formula  symmetry  case  theory  remark  result
La2VNiO6 (lanthanum vanadium nickel oxide)  R-3  (0001) plane strained biaxially by +1%  MS-B86bl  not the ground state  max. atomic spin moment ms 1.607 μB
Np3Te4  I-43d  -  DFT-PBEsol  -  max. atomic spin moment ms 3.900 μB
Pd9NiAg2 intermetallic  P4/mmm  -  WC  doubtful: the k-mesh, or the interpolation on it, may be too coarse  max. atomic spin moment ms 0.821 μB
O  P41212  P = 4 GPa  rVV10+SOC  -  max. atomic spin moment ms 0.812 μB; maximum absolute m_orb over all atomic sites 0.001 μB
EuAgSeF  P4/nmm  -  PBEsol+SOC  -  max. atomic spin moment ms 6.549 μB; maximum absolute m_orb over all atomic sites 0.259 μB
SrCaLa2CoTe2O12  R3  -  r2SCAN+rVV10  -  max. atomic spin moment ms 2.624 μB
Cs2MnF6 (cesium manganese fluoride)  P-3m1  -  rSCAN  -  max. atomic spin moment ms 2.523 μB
Li14Mn2O9 (lithium manganese oxide)  P-3  +3% (0001) biaxial strain, out-of-plane dimension fixed  HISS  -  max. atomic spin moment ms 4.161 μB; E(ε) − E(0) 9.416 meV per atom; average in-plane stress (tensile positive) 5.051 GPa
CsRbMnCl4Br2  I-4m2  -  PBEsol+U  -  max. atomic spin moment ms 3.578 μB
Ir7Ni intermetallic  Fm-3m  -  WC  doubtful: the smearing may have much effect on the result  max. atomic spin moment ms 0.737 μB
Cs2UI6 (cesium uranium iodide)  P-3m1  -  DFT-HSE06  -  max. atomic spin moment ms 2.082 μB
Cr2AsTe6  P-31m  -  DFT-HSE06  -  max. atomic spin moment ms 3.074 μB
TiVO4 (titanium vanadium oxide)  I41md  -1% [100] uniaxial strain  DFT-r2SCAN  -  max. atomic spin moment ms 1.040 μB; tension-positive uniaxial stress -2.397 GPa
MgVO3 (magnesium vanadium oxide)  Cmcm  (100) plane strained biaxially by +2.4%  mBJ  -  max. atomic spin moment ms 0.925 μB
SO4  C2/c  -  MVS  -  max. atomic spin moment ms 0.459 μB
Ba2Al3FeO8  P3  -  DFT-PBEsol  -  max. atomic spin moment ms 3.614 μB